[DFT-HSE06] PdIn in Pm-3m, +1.5% uniaxial strain along [111]: mean atomic volume = 17.6 Å³ per atom
[DFT-r2SCAN] monoclinic CoAgTe4 in P2/m, at a pressure of 1 GPa: length of lattice vector a = 5.219 Å, length of lattice vector b = 3.954 Å, unit cell dimension c = 7.331 Å, D_calc = 7.438 g/cm^3, average distance from each atom to its closest neighbor = 2.594 Å, smallest first-neighbour distance of cobalt = 2.546 Å
[GLLB-SC] monoclinic SnGe3Se3Te in Pm: calculated bandgap energy = 0.99 eV
[DFT (LDA)] cubic RhPSe in P2_13: ΔH_f = -0.74 eV atom⁻¹
[DFT-HSE06] cubic Ca2Sc6O in Fm-3m: calculated bandgap energy = 0.00 eV
[rSCAN] tetragonal Li7O2Cl3 in I4/mmm, at a pressure of 3 GPa: mean atomic volume = 11.7 Å³ per atom
[DFT-r2SCAN] PbGeSTe in Cm: softest optical mode frequency at q = 0 (negative if unstable) = -46.76 cm-1
[DFT-r2SCAN] trigonal GeSiC in P3m1: mean atomic volume = 14.0 Å³ per atom
[DFT-r2SCAN] Fe2SnGe in Fm-3m (remark: without LO-TO splitting): highest optical phonon frequency at Γ = 223 cm-1
[DFT-HSE06] CaSnS2 in P4/mmm: ΔH_f = -1.34 eV atom⁻¹
[optPBE-vdW] tetragonal Rb2Mg2AsSb in P4mm: bulk elastic modulus = 24 GPa
[DFT (LDA)] AgCu in Pm-3m: calculated bandgap energy = 0.00 eV
[DFT-r2SCAN] orthorhombic TaPt2 in Immm, [100], [010] shear strain component = +3.6%: softest optical mode frequency at q = 0 (negative if unstable) = 101.9 cm-1
[DFT (LDA)] cubic Pt6AuMn in Fm-3m (remark: not the ground state): total magnetic moment per atom = 0.58 μB per atom
[r2SCAN+rVV10] rhombohedral Pb2SnBr6 in R-3m: mean atomic volume = 34.7 Å³ per atom
[r2SCAN+rVV10] monoclinic PtAlF6 in C2/m (remark: without LO-TO splitting): highest optical phonon frequency at Γ = 669 cm-1
[DFT-HSE06] rhombohedral GaAl6P4As3 in R3m, +2% (11-20) biaxial strain: calculated lowest direct band-gap energy E_dir = 2.264 eV
[DFT-PBEsol] rhombohedral LuCuO2 in R-3m: bulk elastic modulus = 134 GPa
[DFT (LDA)] tetragonal MgZnGe2As4 in I-4: bulk elastic modulus = 67 GPa
[optPBE-vdW] orthorhombic Y2SeSCl2 in Pmm2: mean atomic volume = 28.4 Å³ per atom
[rMS-RPBEl] tetragonal Ni5SiP in P4/mmm (remark: doubtful: it includes the strain energy of another functional's geometry): ΔH_f = -0.49 eV atom⁻¹
[MACE-MPA-0+D3(BJ) (machine-learned potential)] cubic Cs2NaIrCl6 in Fm-3m: mean atomic volume = 27.4 Å³ per atom
[DFT-r2SCAN] orthorhombic TaPt in Cmcm: near-Fermi-level density of states (DOS, window half-width ≈ 0.2 eV) = 0.807 states/eV per atom, mean Fermi speed = 3.314 10⁵ m/s, polarization-averaged intraband plasma energy = 4.523 eV, orientation-averaged ρλ product = 11.73 10⁻¹⁶ Ω m², relative energy E_rel (reference: P4/mmm structure) = 93.28 meV/atom
[PET-MAD-S 1.6 (machine-learned potential)] trigonal NaLiMgSe2 in P3m1: ΔH_f = -1.44 eV atom⁻¹
[DFT-PBEsol] trigonal In4Al2AsBi5 in P3m1 (remark: without LO-TO splitting): highest optical phonon frequency at Γ = 274 cm-1
[DFT-HSE06] cubic HfVW2 in F-43m, in the NbVW2 lattice: calculated bandgap energy = 0.00 eV
[PET-OMat-S (machine-learned potential)] orthorhombic In2S in Cmcm: softest optical mode frequency at q = 0 (negative if unstable) = 26.07 cm-1
[PBEsol on HSE06 bands+SOC] trigonal ScInGaN3 in P3m1, uniaxially strained by -0.75% along [0001]: orientation-averaged electron mobility at 300 K = 302.7 cm²/Vs, μ_e along the stress axis at 300 K = 325.2 cm²/Vs, mean transverse electron mobility (⊥ to the loading axis, 300 K) = 291.4 cm²/Vs, hole mobility μ_h at 300 K (averaged over directions) = 76.29 cm²/Vs, 300 K mobility of holes in the loading direction = 105.1 cm²/Vs, mean hole mobility transverse to the applied stress at 300 K = 61.90 cm²/Vs
[DFT (LDA)] TiCuRhGa in I-4m2, on the lattice of TiIrRhGa: near-Fermi-level density of states (DOS, window half-width ≈ 0.2 eV) = 1.000 states/eV per atom, mean Fermi speed = 1.776 10⁵ m/s
[DFT-PBEsol] trigonal SnSi6C in P3m1, at a pressure of 10 GPa: mean atomic volume = 17.2 Å³ per atom
[DFT-PBEsol] rhombohedral LiRhS2 in R-3m: ΔH_f = -0.82 eV atom⁻¹
[DFT-PBEsol] NbRhPtZn in I-4m2: softest optical mode frequency at q = 0 (negative if unstable) = 138.4 cm-1, ab-plane electron-phonon resistivity at 300 K = 32.98 μΩ-cm, phonon-limited electrical resistivity ρ_c at 300 K = 16.21 μΩ-cm, electron-phonon coupling strength λ = 0.228, conduction-electron mean free path at 300 K = 10.54 nm